Simulation summary

TaNiTe5 (Cmcm, orthorhombic) by HSE06 hybrid DFT (remark: doubtful: it includes the strain energy of another functional's geometry) => ΔEf -0.37 eV/atom
FeNi6Ge (P4/mmm) by GGA-PBEsol (remark: without LO-TO splitting) => highest optical phonon frequency at Γ 292 cm-1
La4ZnCd2HgSi4 (C2, monoclinic) by GGA-PBEsol => volume 23.6 Å³/atom
LaFI2 (R3m, rhombohedral) by rev-vdW-DF2 (remark: without LO-TO splitting) => highest optical phonon frequency at Γ 267 cm-1
Fe4Co3 (I4/mmm, tetragonal) by GGA-PBEsol => volume 11.0 Å³/atom
Nb8Ru3Cu5 (P4mm) by MACE-MPA-0 (machine-learned potential) => G_VRH 29.38 GPa, E_VRH 82.97 GPa, elastic tensor component C11 253.1 GPa, elastic tensor component C12 108.5 GPa, elastic tensor component C13 133.3 GPa, elastic tensor component C33 174.8 GPa
Sc2PdSb3 (P-4m2, tetragonal), ε_biax = +0.75% in the (001) plane by SevenNet-l3i5 (machine-learned potential) (remark: doubtful: it relaxed to a cell whose proportions differ from the given one's by over 8%) => volume 22.7 Å³/atom
YAu2GaAl (P4/nmm) by MS-B86bl => ΔEf -0.80 eV/atom
MnCuSi2 (P21) by r2SCAN meta-GGA => calculated bandgap energy 0.00 eV
InB3N3Sb (P3m1, trigonal) by rev-vdW-DF2 => DOS near EF (about ±0.2 eV) 0.091 states/eV per atom
AmO2 (Fm-3m), +2.25% biaxial strain in the (001) plane, other dimensions held by GGA-PBEsol (remark: without LO-TO splitting) => highest optical phonon frequency at Γ 428 cm-1
Hf2Zr2C2SeS (P3m1, trigonal), P3m1 configuration, 5% heteroatomic pairs by HSE06 hybrid DFT (remark: doubtful: it includes the strain energy of another functional's geometry) => energy per atom referenced to the P-6m2-ordered phase with 32% unlike pairs 3.277 meV atom⁻¹